Simulation summary

| Formula | Space group | Case | Method | Work function φ [eV] |
|---|---|---|---|---|
| CoPS (cobalt phosphosulfide) | Pca21, No. 29 | (100) facet, slab thickness = 8.0 Å | GGA-PBEsol | 4.9 |
| ZrTe2 (zirconium ditelluride) | C2/m, No. 12 | (001) facet, slab thickness = 14.5 Å | optB88-vdW | 4.7 |